DFT results

InGa4AlSb6 (P3m1) was studied in r²SCAN (remark: doubtful: the gap is so narrow that the bands may be inverted), where its orientationally averaged effective hole mass (harmonic average) equals 0.080 mₑ.